Computed values

According to r²SCAN, TiTa₂V₂B₆ (space group Cmmm, no. 65) has a Re εr at 633 nm wavelength of 0.42 and an imaginary part of the relative permittivity at 633 nm of 20.
According to r²SCAN, PtAgAu2 (space group Cmmm) has a ρλ product along the least favorable axis of 13.5 ×10⁻¹⁶ Ω m².
According to r²SCAN, La3Ga5SnO14 (space group P321) has an in-plane (ab) hole effective mass of 3.6 m_e and a hole mass parallel to the c-axis of 9.8 m_e.
At the r²SCAN level, Mg₂RuZn₃ (space group R3̄m, no. 166) shows an orbital-resolved DOS at EF for Ru 4d (eV⁻¹ per Ru atom) of 0.50 and an orbital-resolved DOS at EF for Zn 3d (eV⁻¹ per Zn atom) of 0.008.